DFT results

formula & symmetry & system & theory & Zr nearest-neighbour distance at the dislocation core [Å] & net charge of Zr at the dislocation core from Löwdin population analysis [e] & lowest-energy site to core center distance [Å] & excess Voronoi volume of the lowest-energy site, evaluated in the undecorated dislocation core [%] \\
\hline
cubic W (wolfram) & Im$\bar{3}$m & Zr substituting for W at a ⟨100⟩ edge dislocation, Burgers vector b = ⟨100⟩, ξ = ⟨011⟩, glide on (011), linear defect density of 1 per 8.9 Å & PBEsol & 2.58 & 0.10 & 1.5 & 24.5 \\